Computed values

1. the reaction CH3CH(CH3)OH* → CH3CH(CH3)O* + H* on Pt(111): rev-vdW-DF2 (remark: not checked against measurements) energy of reaction with all species adsorbed separately 0.38 eV
2. β-Si₃N₄(0001) surface with 6.0 NH₂ groups and 6.0 NH groups per nm², etch step (*N)2(*NH)SiBr + HCl(g) → (*N)2SiBrCl···*NH2 (HCl adding across the Si-N back bond (to *NH)), supercell cross-section 1.50 nm²: rev-vdW-DF2//r2SCAN+rVV10 (remark: not checked against measurements; other bonds change too) energy of reaction (infinitely separated reactants to product) -0.46 eV
3. breakdown of CCC already adsorbed on Al/Co-terminated CoAl(110) into C2* and adsorbed C: RPBE//rev-vdW-DF2 (remark: not checked against measurements; the program warned about an electronic state) energy of reaction with all species adsorbed separately 0.18 eV
4. a-SiC:H with 42 at.% H (modeled as Si₄₀C₄₄H₆₀), reaction Si-C + HCl → Si-Cl + H-C of one molecule with one Si-C bond, for cleavage of one typical Si–C bond of length 1.88 Å, Si center bound to 4 C, departing C bound to 2 H and 2 Si, angles at C of 107°, 108° and 111° to the bond: r2SCAN+rVV10 (remark: this method missed its lab check on reaction energies; the glass is a bond-switching model) net reaction energy E_rxn (reference: molecule in vacuum and empty glass matrix, negative values favorable) 1.07 eV
5. GaN(0001), with OH on three in four of the top Ga atoms and H2O on the rest, reaction O-H* + InMe3 → O-InMe2* + CH4 (first ligand exchange), 1.05 nm² cell: RPBE//r2SCAN+rVV10 (remark: not checked against measurements; the polar slab has an unscreened field) best-site reaction energy including product desorption, from separated reactants to separated products (best of the sites found) -1.32 eV
6. step in which adsorbed CHCHCCH and adsorbed O react to give adsorbed CHCCHC and adsorbed OH on Rh(100): RPBE//rev-vdW-DF2 (remark: not checked against measurements) energy of reaction with all species adsorbed separately -0.02 eV
7. amorphous ZnSnO3, reaction Sn-O + H2 → Sn-H + H-O of one molecule with one Sn-O bond, at one 2.11 Å bond picked for a low transition state, with the attacked Sn bonded to 6 O, and the leaving O to 1 Zn and 2 Sn at angles of 116° and 133° to the bond: r2SCAN+rVV10 (remark: this method missed its lab check on reaction energies; a learned potential made the glass; other bonds change too; the search is unsure in glasses with a metal; reducing the cations instead may be far more favourable; the molecule falls apart with no barrier; includes a lasting rearrangement of the glass) net reaction energy E_rxn (reference: molecule in vacuum and empty glass matrix, negative values favorable) 0.33 eV
8. H-terminated diamond(100)-(2×1), one H per dimer atom, etch step (*C)2(*CH)CH + NF2(g) → (*C)2(*CH)C• + NHF2(g) (NF2• taking H), supercell cross-section 1.01 nm²: r2SCAN+rVV10 (remark: not checked against measurements; the product is barely a minimum) final-state energy relative to the separated reactants (products still adsorbed) 0.82 eV, desorption energy of the gas-phase product 0.50 eV
9. surface reaction Si₃H₈* → SiH₃SiH₂* + SiH₃* on NiSi(111) (Ni/Si termination) precovered with 0.6 iPr-dad/nm², 1.54 nm² cell, iPr-dad: 1,4-diisopropyl-1,4-diazabutadiene: rev-vdW-DF2 (remark: not checked against measurements; an adsorbed state may be short-lived) energy of reaction with all species adsorbed separately -1.47 eV
10. the reaction CH3NH* → CH3* + NH* on Mo/Si-terminated tetragonal MoSi2(110): r2SCAN+rVV10//rev-vdW-DF2 (remark: not checked against measurements) energy of reaction with all species adsorbed separately -0.67 eV
11. reaction Hf(MeCp)N* → Hf(MeCp)* + N* on Hf/N-terminated HfN(100): rev-vdW-DF2 (remark: this method puts whole depositions too far uphill) energy of reaction with all species adsorbed separately 2.49 eV
12. dissociation of adsorbed MoF₂ into MoF* and F* on Si-terminated Mo₅Si₃(110): RPBE//rev-vdW-DF2 (remark: this method puts whole depositions too far uphill) energy of reaction with all species adsorbed separately -0.61 eV
13. elementary reaction cyclo[CH₂CH₂CH₂CH₂CH₂CH]_ads → cyclo[CH₂CH₂CH₂CH₂CHCH]_ads + H_ads over Si/Ti-terminated C54-type TiSi₂(131) (axis setting a < b < c): rev-vdW-DF2 (remark: not checked against measurements) energy of reaction with all species adsorbed separately 0.35 eV
14. dissociation of adsorbed CpH into adsorbed Cp and H on Si/Ti-terminated Ti₅Si₃(0001): optB88-vdW//rev-vdW-DF2 (remark: not checked against measurements; the program warned about an electronic state) energy of reaction with all species adsorbed separately -1.42 eV
15. amorphous InGaZnO4, reaction Ga-O + H2O → Ga-OH + H-O of one molecule with one Ga-O bond, at one 2.13 Å bond picked for a low transition state, with the attacked Ga bonded to 5 O, and the leaving O to 2 Zn, 1 In and 1 Ga at angles of 93°, 121° and 129° to the bond: rev-vdW-DF2 on r2SCAN+rVV10 geometries (remark: the same calculation in r2SCAN+rVV10 missed its lab check on reaction energies; a learned potential made the glass; other bonds change too; the search is unsure in glasses with a metal; the molecule falls apart with no barrier) net reaction energy E_rxn (reference: molecule in vacuum and empty glass matrix, negative values favorable) -0.07 eV
16. Ir(CH₂CHCH₂)(CO)₂(ads) → Ir(CO)₂(ads) + CH₂CHCH₂(ads) on Ir(100): r2SCAN+rVV10//rev-vdW-DF2 (remark: this method puts whole depositions too far uphill) energy of reaction with all species adsorbed separately -0.35 eV
17. Si(110) surface with each topmost Si atom bonded to one H atom, etch step (*Si)Si(OH)3 + H2O2(g) → *Si(OH) + Si(OH)4(g) (H2O2 breaking the last Si-Si back bond; once the site has reacted with 2 H2O), supercell cross-section 1.25 nm²: RPBE//r2SCAN+rVV10 (remark: not checked against measurements; may include the relief of strain in an etched pit) E_rxn (non-interacting products minus non-interacting reactants) -7.02 eV, final-state energy relative to the separated reactants (products still adsorbed) -7.00 eV, desorption energy of the gas-phase product -0.02 eV
18. OH-terminated α-cristobalite SiO₂(101) with 4.9 OH nm⁻² as single silanols, reaction O-SiHCl2* + O → O-SiCl2* + OH (hydrogen abstraction by a radical; following O-H* + SiHCl3 → O-SiHCl2* + HCl; the grafted Si is bonded to one O of the surface), slab area 1.63 nm² per cell: HSE06-D3(BJ)//r2SCAN+rVV10 (remark: not checked against measurements; other bonds change too) E_rxn (non-interacting reactants to non-interacting products) -0.57 eV
19. m-ZrO₂(-111) fluorinated to 18.0 F per nm², ligand transfer F* + HBr → Br* + HF, which hands Br to a top Zr atom (originally bonded to 5 F and 3 O), 1.33 nm^2 surface supercell: HSE06-D3(BJ)//r2SCAN+rVV10 (remark: not checked against measurements; the ligand ends on another atom; the starting site has a lower form; the surface is metastable, as it has a lower form) ΔE_rxn from the most strongly bound state found to the separated products 0.73 eV
20. non-crystalline HfO₂ with 6.7 F atoms per square nanometre, etch step *HfF5 + *O + HF(g) + HF(g) → *HfF5-F + *O-H + HF(g) (HF splitting its H-F bond over HfF5 and O, with a second HF as the proton's relay), at a site where one Hf atom starts bonded to F at 1.89, F at 2.06, F at 2.09, F at 2.15, F at 2.16, O at 1.96 Å, 1.19 nm² cell: r2SCAN+rVV10 (remark: not checked against measurements; an adsorbed atom ends beneath the surface; one patch of a glass that a learned potential made; one site of one small amorphous model; the surface is metastable, as it has a lower form) energy of the separated products relative to the separated reactants, at the most favourable site found -0.89 eV
21. CoCl₂* → CoCl* + Cl* on I-precovered Co/Si-terminated CoSi(100) (5.1 I/nm²), cell cross-section 1.17 nm^2: rev-vdW-DF2 (remark: this method puts whole depositions too far uphill; the layer rearranges into a higher form than its reference, and a lower one may exist; the search may have missed a lower arrangement of the layer) energy of reaction with all species adsorbed separately 0.00 eV
22. H-terminated Ge(110) with one H per top-layer Ge atom, etch step (*Ge)(*GeH)2GeI + I2(g) → (*Ge)(*GeH)GeI2 + *GeHI (I2 breaking the Ge-Ge chain bond), 1.36 nm^2 surface supercell: r2SCAN+rVV10 (remark: not checked against measurements; a ligand bridges two atoms, which the equation doesn't show; other bonds change too) product energy with respect to the separated reactants 0.90 eV
23. AlH(CH₃)F* → AlHF* + CH₃* on Al/Ru-terminated RuAl(110): optB88-vdW//rev-vdW-DF2 (remark: this method puts whole depositions too far uphill) energy of reaction with all species adsorbed separately -0.05 eV
24. unpassivated GaSb(110) surface, etch step (*Sb)2(*SbH)GaCl → the surface without it + GaCl(g) (GaCl leaving; once the site has reacted with 1 HCl), 1.58 nm^2 surface supercell: r2SCAN+rVV10 (remark: not checked against measurements; it's only for a move to another site) surface reaction energy before product desorption 1.07 eV
25. elementary step SiH₂N(CH₃)₂* → SiHN(CH₃)₂* + H* at the Co/Si-terminated (110) surface of CoSi₂: rev-vdW-DF2 (remark: not checked against measurements) energy of reaction with all species adsorbed separately 0.04 eV
26. the reaction Al(N(CH3)2)2* + ZrCpCl3* → Al(N(CH3)2)2Cl* + ZrCpCl2* on Al-terminated D023-ZrAl3(110): optB88-vdW//rev-vdW-DF2 (remark: this method puts whole depositions too far uphill) energy of reaction with all species adsorbed separately -0.61 eV
27. Al(CH₂CHCH₂)(C₂H₅)₂* dissociation to Al(C₂H₅)₂* + CH₂CHCH₂* on Ni₂Al₃(10-11)-Al: optB88-vdW//rev-vdW-DF2 (remark: this method puts whole depositions too far uphill) energy of reaction with all species adsorbed separately -0.41 eV
28. reaction ZrCpCl3* → Zr(cyclo[CCHCHCHCH])Cl3* + H* on Si-terminated ZrSi2(021) (axes c < a < b): optB88-vdW//rev-vdW-DF2 (remark: this method puts whole depositions too far uphill) energy of reaction with all species adsorbed separately -0.22 eV
29. the reaction Si3H8* → SiH3SiHSiH3* + H* on Si-terminated tetragonal WSi2(112) precovered with 4.0 N(CH3)2 per nm², 1.24 nm² cell: rev-vdW-DF2 (remark: not checked against measurements) energy of reaction with all species adsorbed separately -0.30 eV
30. anatase TiO₂(001) ALD starting surface with 4.7 terminal hydroxyls (OH) per nm², reaction O-H* + TiI4 → O-TiI3* + HI (first ligand exchange), periodic surface cell, 1.28 nm²: HSE06-D3(BJ)//r2SCAN+rVV10 (remark: not checked against measurements) reaction energy with both reactants and products at infinite separation -0.48 eV, best-site reaction energy including product desorption, from separated reactants to separated products (best of the sites found) -0.90 eV, reaction energy excluding product desorption (separated reactants to adsorbed products) -1.06 eV, desorption energy of the gaseous product 0.58 eV
31. amorphous MgSiO₃ network, reaction Si-O + HBr → Si-Br + H-O of one molecule with one Si-O bond, one reaction site chosen for a low transition state: 1.64 Å bond, attacked Si 4-fold coordinated by O, leaving O linked to 2 Si and 1 Mg, making angles of 124° and 130° with the bond: r2SCAN+rVV10 (remark: this method missed its lab check on reaction energies; a learned potential made the glass; other bonds change too; the search is unsure in glasses with a metal) net reaction energy E_rxn (reference: molecule in vacuum and empty glass matrix, negative values favorable) 1.80 eV
32. reaction Al(dmap)(CH3)* → Al(CH3)* + dmap* on Al/Cu-terminated θ-CuAl2(101), dmap: 1-dimethylamino-2-propoxide: RPBE//rev-vdW-DF2 (remark: this method puts whole depositions too far uphill) energy of reaction with all species adsorbed separately 0.54 eV